Calculated properties

When HgBS in P-3m1 is calculated with r2SCAN+rVV10, from the Fermi surface, the mean intraband plasma frequency is 3.20 eV.